Calculated properties

compound & symmetry & case & functional & remark & result \\
\hline
SnO(SO$_4$) & #91 & (100) slab & r²SCAN & - & ionization potential 8.39 eV \\
ZrFe$_6$Sn$_6$ & #191 & - & r²SCAN & - & density 8.50 g/cm³; cohesive energy 4.14 eV/atom; states at Fermi level 0.231 per eV per atom \\
lithium cyanate & #160 & - & r²SCAN & - & formation energy -1.07 eV/atom \\
Hf2GeSiO8 & C2/m & interstitial Ag & the study of a defect (r2SCAN, against HSE06's band edges) & - & defect's formation energy in mid-gap, under the growth that favours it 4.87 eV; mid-gap cost of interstitial Ag from its element 4.87 eV \\
Sr6Cd2As2Te5 & R-3m & - & r2SCAN+rVV10 & - & volume 33.0 Å³/atom \\
ScTaBC & #63 & - & r²SCAN & - & calculated band gap 0.00 eV \\
PtTe$_4$ & #125 & - & r2SCAN+D4 & - & volume 27.9 Å³/atom \\
CdIn2GeN4 & Pmn21 & - & r2SCAN+rVV10 & - & formation energy -0.16 eV/atom \\
CuAlSn$_2$As$_4$ & #82 & neutral Cu-site vacancy, μ_Cu at the Cu-rich limit & r²SCAN & - & formation energy 0.78 eV \\
ThAl$_3$ & #194 & - & r²SCAN & - & root-mean-square Fermi velocity 5.58 10⁵ m/s; plasma frequency along a 4.24 eV; plasma frequency along b 4.24 eV; plasma frequency along c 5.19 eV \\
CsHf$_{12}$N$_{15}$ & #162 & - & r²SCAN & - & shear modulus 38 GPa; Young's modulus 100 GPa \\
Sc$_{4}$NaN$_{3}$ & R$\bar{3}$m & - & r²SCAN & the magnetic order is undecided & largest atomic moment 0.16 μB; magnetisation 0.00 T; size of the spin polarisation at Fermi level 0.00 %; lead of parallel spins over the best other order -3 meV per magnetic atom \\